{"formula": "parallel bilayer of InSe in AbbA AbbA stacking", "case": "under +4% biaxial strain, stacking listed bottom to top, anions in uppercase", "xc": "optB86b-vdW", "remark": "not checked against measurements; sensitive to the choice of valence shells", "total energy minus that of the AbbA BccB stacking sequence [meV per unit cell]": 117.13, "d_int (distance between the layers' facing atomic planes) [Å]": 3.780}
{"formula": "a parallel bilayer of GaSe-type AlTe on InSe in AbbA AbbA stacking", "case": "sites lettered from the bottom, anions in capitals, strained to a common lattice", "xc": "rev-vdW-DF2", "remark": "not checked against measurements; sensitive to the choice of valence shells", "total energy minus that of the AbbA BccB stacking sequence [meV per unit cell]": 87.91, "d_int (distance between the layers' facing atomic planes) [Å]": 3.973}
{"formula": "bilayer of GaSe-type In2SSe (S-In-In-Se from the bottom) on InSe in AbbA AbbA stacking", "case": "atomic planes listed from the bottom, A/B/C for anions, layers strained to share one in-plane unit cell", "xc": "HSE06-D3(BJ) on r²SCAN+rVV10 geometries", "remark": "not checked against measurements; sensitive to the layer spacing, which this method didn't relax", "total energy minus that of the AbbA BccB stacking sequence [meV per unit cell]": 135.84}
{"formula": "a parallel bilayer of GaS midway between AbbA BccB and AbbA CaaC stacking", "case": "sites lettered from the bottom, anions in capitals", "xc": "optB86b-vdW", "remark": "not checked against measurements; sensitive to the choice of valence shells", "total energy minus that of the AbbA BccB stacking sequence [meV per unit cell]": 13.56, "d_int (distance between the layers' facing atomic planes) [Å]": 3.233}